Simulation summary

a-InGaZnO4 surface at a coverage of 6.9 OH/nm², band of the O-H stretch of OH bonded to Ga (one mode per cell) at the reacting site after the step O-AlCl2* + H2O → O-AlCl(OH)* + HCl (earlier: AlCl3 monomer binds at O-H and loses Cl as HCl), simulation cell of 1.2 nm² by r2SCAN+rVV10 (remark: such values missed their lab check in r2SCAN+rVV10; one small patch, and a learned potential made the glass; noisy force constants; the product may have lower forms) -> harmonic wavenumber 3800 cm-1, anharmonic wavenumber (Morse estimate) 3614 cm-1, harmonic wavenumber with D in place of H 2766 cm-1
OH-terminated α-cristobalite SiO2(101) with 4.9 single Si-OH groups per nm², band of the O-H stretch of weakly hydrogen-bonded OH bonded to Si (the lower in wavenumber of 2 such; one mode per cell) at the reacting site before the step O-H* + Ru(EtCp)(dmpd) → O-Ru(dmpd)* + EtCpH (dmpd = 2,4-dimethylpentadienyl), simulation cell of 1.6 nm² by DFT-PBEsol (remark: such values missed their lab check in r2SCAN+rVV10) -> harmonic wavenumber 3493 cm-1
(0001)-oriented β-Si3N4 with 6.0 NH2 and 6.0 NH surface species per nm², band of the antisymmetric N-C stretch of CH3 bonded to N (one mode per cell) at the reacting site after the step N-H* + Mo(NtBu)2(NMe2)2 → N-Mo(NtBu)2(NMe2)* + HNMe2, simulation cell of 1.5 nm² by r2SCAN+rVV10 (remark: such values missed their lab check in r2SCAN+rVV10; the product may have lower forms) -> harmonic wavenumber 1182 cm-1
wurtzite aluminium nitride [P63mc, No. 186], complex formed by interstitial nitrogen and boron on the aluminum site, charge +1, Cs symmetry, local vibrational mode: the 2nd highest of 2, mostly of atoms other than the defect's N and B, in a phonon gap by PBEsol at r2SCAN's lattice (remark: its lab check passed, but had no case like this; the ground state's spin is unsure) -> harmonic wavenumber 587 cm-1
MgO(111) with a bridging OH density of 13.1 nm⁻², band of the rock of CH3 bonded to N (the highest in wavenumber of 3 such; 3 modes per cell) at the reacting site after the step O-H* + Hf(NMe2)4 → O-Hf(NMe2)3* + HNMe2, simulation cell of 0.9 nm² by rev-vdW-DF2 (remark: such values missed their lab check in r2SCAN+rVV10; the product may have lower forms) -> harmonic wavenumber (intensity-weighted mean) 1218 cm-1
α-aluminium oxide [R-3c, No. 167], complex formed by hafnium on the aluminum site and carbon on the oxygen site, charge 0, C1 symmetry, local vibrational mode: the only one by DFT-r2SCAN (remark: its lab check passed, but had no case like this) -> harmonic wavenumber 951 cm-1, harmonic wavenumber (¹³C in place of ¹²C at the defect's C) 924 cm-1
diamond-cubic germanium, complex formed by nitrogen at a substitutional site and aluminum at a substitutional site, at the measured lattice, charge -2, Cs symmetry, local vibrational mode: the highest of 5, shared by the defect's N and Al by DFT-HSE06 (remark: the cell may be too small) -> harmonic wavenumber (64-site cell, one k-point) 683 cm-1
hydrogen-terminated silicon (100)-(2×1) with one hydrogen atom at each end of every dimer, band of the antisymmetric deformation of CH3 bonded to O (4 modes per cell) at the reacting site after the step Si-H* + SiPh(OMe)3 → Si-SiPh(OMe)2* + MeOH, simulation cell of 1.2 nm² by rev-vdW-DF2 (remark: the product may have lower forms) -> harmonic wavenumber (intensity-weighted mean) 1436 cm-1
HfO2(-111) (monoclinic, clean surface), band of the Hf-O stretch of O bonded to Hf and Mo (mixed with the Mo-O stretch of O bonded to three Hf and Mo; Hf-O stretch of O bonded to two Hf and Mo; one mode per cell) at the reacting site after the step MoO2Cl2 → MoO2Cl* + Cl*, simulation cell of 1.3 nm² by DFT-PBEsol (remark: such values missed their lab check in r2SCAN+rVV10; the product may have lower forms) -> harmonic wavenumber 476 cm-1
4H-carborundum, complex formed by gallium on the silicon site and boron on the silicon site, 4H polytype, charge 0, C1 symmetry, local vibrational mode: the highest of 2, mostly of atoms other than the defect's B, in a phonon gap by DFT-r2SCAN (remark: its lab check passed, but had no case like this) -> harmonic wavenumber 698 cm-1, harmonic wavenumber (96-site cell, one k-point) 689 cm-1, harmonic wavenumber (¹⁰B in place of ¹¹B at the defect's B) 699 cm-1
bare Ru(0001), band of the symmetric Ru-Al stretch of Al bonded to two C and three Ru (mixed with the motion of the slab's own bonds; one mode per cell) at the reacting site after the step AlMe3 → AlMe2* + Me*, 1.0 nm² cell by rev-vdW-DF2 (remark: such values missed their lab check in r2SCAN+rVV10; the product may have lower forms) -> harmonic wavenumber 294 cm-1
sphalerite-type cadmium(II) telluride, complex formed by a hydrogen interstitial defect and a missing tellurium atom, charge +1, C2v symmetry, local vibrational mode: the 2nd highest of 3, a bend or wag of H across its bonds to Cd and Cd by RPBE at r2SCAN's lattice -> harmonic wavenumber (64-site cell, one k-point) 677 cm-1